{"formula": "wurtzite-phase Al0.67Sc0.33N(0001) layer between two molybdenum (110) contacts held at the same potential", "case": "8 cation planes thick, ordered alloy with zigzag chains of the rarer cation, bcc Mo strained to fit the film, abrupt single-domain model, with 1 N removed and 1 O added for each outermost cation at its top interface, polarized away from the top interface, planes counted from the interface that the polarization points away from", "xc": "r2SCAN+rVV10", "remark": "not checked against measurements", "average cation charge from Bader analysis in cation layer 1 [e]": 2.22, "average cation charge from Bader analysis in cation layer 2 [e]": 2.23, "average cation charge from Bader analysis in cation layer 3 [e]": 2.22, "average cation charge from Bader analysis in cation layer 4 [e]": 2.22, "average cation charge from Bader analysis in cation layer 5 [e]": 2.23, "average cation charge from Bader analysis in cation layer 6 [e]": 2.23}